formula; space group; theory; refractive index at 589 nm (at 4° from c); refractive index at 589 nm (at 37° from a); refractive index at 589 nm (at 17° from b)
OsNd2LiO6; P21/c; r2SCAN shifted to the HSE06 gap; 2.26; 2.31; 2.40